First-principles data

Calculations on ordered Cd$_{0.6}$Hg$_{0.4}$S (space group R3m) (ε_[0001] = -1%, uniaxial) with optB86b-vdW (remark: doubtful: the gap is so narrow that the bands may be crossed or inverted) yield a theoretical band gap of 0.14 eV.
With B3LYP, we obtain for half-Heusler YPdSb (space group F-43m) (-3.6% biaxial strain in the (001) plane) a theoretical band gap of 0.78 eV.